PBEsol run on cubic NaTaO3 finished: calculated band gap = 2.2 eV; vs experiment: NaTaO3 (orthorhombic perovskite, Pnma): band gap 4.0 eV
HSE06 run on Li3PS4 (space group I-42m) finished: calculated band gap = 4.1 eV
ωB97X run on Cu3AgZn2Si2Te8 (space group C2) finished: calculated band gap = 5.1 eV
r²SCAN run on Ga2Sb4P5As (space group P3m1) (remark: doubtful: it relaxed to a cell whose proportions differ from the given one's by over 8%) finished: calculated band gap = 0.1 eV